DFT results

the reaction Ru(tmm)(CO)3* + O* → Ru(CO)3* + CH2C(CH2)CH2O* on Ru(10-15) (tmm: trimethylenemethane) was studied in optB88-vdW//rev-vdW-DF2 (remark: the same calculation in rev-vdW-DF2 missed its lab check; the saddle is only one stage's, and another may be higher; a much lower path may exist; DFT didn't follow the whole path), where its activation barrier from the separately adsorbed reactants equals 2.90 eV. Within optB88-vdW//rev-vdW-DF2, the conversion of adsorbed IrF<sub>6</sub> and adsorbed hydrogen into adsorbed IrF<sub>5</sub> and adsorbed HF on Ir(111) (remark: the same calculation in rev-vdW-DF2 missed its lab check; the saddle is only one stage's, and another may be higher; DFT didn't follow the whole path) is found to have an activation barrier from the separately adsorbed reactants of 0.95 eV.